{"formula": "polar o-phase (Pca21) Hf0.5Zr0.5O2 (011) film with 8 layers of metal ions and vacuum on both sides", "case": "polar axis c, Hf and Zr in alternate planes, with 1 × (O added as a peroxide) on each face per 37 Å² cell, faces named by its polarization as cut", "xc": "r2SCAN+rVV10", "remark": "not checked against measurements; the film left that phase as it relaxed, and what it became depends on the search", "effective coordination number in cation layer 7 (counted from the polarization's positive face)": 6.9, "effective coordination number in cation layer 8 (counted from the polarization's positive face)": 5.8}